Crystal & Symmetry & System & Method & Remark & Result \\
\hline
Cr3NiAs4 & P-3m1 & - & SevenNet-l3i5 (machine-learned potential) & without LO-TO splitting & highest-frequency Γ mode without LO–TO splitting 244 cm⁻¹ \\
AgH2AlCO5 & Imma & - & DFT (LDA) & - & volumetric mass density 4.019 g/cc; ⟨d_NN⟩ 1.338 Å; lattice parameter along the a axis 5.666 Å; lattice constant b 6.644 Å; lattice parameter c 10.05 Å; average distance from the Ag site to its 6 nearest neighbors 2.414 Å \\
LiOsO3 & R-3c & +1.5% biaxial strain in the (0001) plane & DFT-PBEsol & - & DOS near E_F (about ±0.2 eV) 0.534 states/eV per atom; strain energy per atom 3.872 meV atom⁻¹; half-trace of the in-plane stress tensor (compression negative) 4.359 GPa \\
Rb2PtSi2 & P-3m1 & - & PET-OMat-S (machine-learned potential) & - & single-crystal elastic constant C11 13.95 GPa; single-crystal elastic constant C12 14.33 GPa; single-crystal elastic constant C13 0.45 GPa; single-crystal elastic constant C33 203.3 GPa; single-crystal elastic constant C44 -0.58 GPa \\
chalcopyrite silver aluminum selenide & - & - & DFT (LDA) & - & conduction-band effective mass 0.11 m_e \\
YGaAl4N6 & Cm & +4.5% biaxial strain in the (100) plane & DFT (LDA) & - & calculated energy band gap 2.33 eV \\
YAl2BN4 & P3m1 & - & DFT (LDA) & doubtful: it includes the strain energy of another functional's geometry & ΔH_f -0.82 eV per atom \\
Sr2ZrSnO6 & I4/m & - & SevenNet-l3i5 (machine-learned potential) & - & lowest zone-center optical phonon frequency (negative if imaginary) -91.63 cm⁻¹ \\